diffusion of the interstitial O along the coincidence interface of C54 TiSi2(001) with Si-terminated 3C-SiC(111) (matched at 3:7 surface cells, rotated by 10.7°, SiC strained by 1.6% and 1%, with a the shortest axis and c the longest) was studied in GGA-PBEsol (remark: the same calculation in r2SCAN missed its lab check; an idealized interface), where its defect segregation energy, E_seg, from the TiSi2 bulk to the boundary (negative for attraction) equals -2.21 eV. diffusion of the pair of substitutional S and a vacancy on Si sites along the (011) twin boundary in C54 TiSi2 (with a the shortest axis and c the longest) was studied in r²SCAN (remark: not checked against measurements), where its defect segregation energy, E_seg, from the TiSi2 bulk to the boundary (negative for attraction) equals -0.61 eV.